(001) eta-manganese(II) nitride surface, MnN-terminated, with Mn beneath
functional: r²SCAN
local magnetic moment of the topmost Mn atoms: 3.54 μ_B

(001) LaCoZn₂ surface (space group Cmcm, no. 63), Zn-terminated, with LaCo beneath
functional: r²SCAN
local magnetic moment of the topmost Co atoms: 0.02 μ_B

(001) BaRuO₄F surface (space group P1̄, no. 2), terminated by 2 O, with Ru beneath
functional: r²SCAN
local magnetic moment of the topmost Ru atoms: 0.33 μ_B

(001) Mn₂Ir surface (space group Cmcm, no. 63), Mn₂Ir-terminated, with Mn₂Ir beneath
functional: r²SCAN
local magnetic moment of the topmost Mn atoms: 4.04 μ_B